At the rVV10 level, orthorhombic CoSi (cobalt monosilicide) [Pnma] shows a mean density of states in a window of roughly ±0.2 eV centred on EF of 0.532 states/eV per atom.
According to r²SCAN, Ti3GaB4 [Pmmm] has a mean density of states in a window of roughly ±0.2 eV centred on EF of 0.320 states/eV per atom.
According to r²SCAN, Co2Al2Si [P-3m1] (+1% uniaxial strain along [0001]) has a mean density of states in a window of roughly ±0.2 eV centred on EF of 0.589 states/eV per atom, a strain energy of 1.064 meV per atom and a σ_uniaxial (tensile > 0) of 2.741 GPa.
At the HSE level, tetragonal NPt6Zn2 [P4/mmm] shows a mean density of states in a window of roughly ±0.2 eV centred on EF of 0.325 states/eV per atom.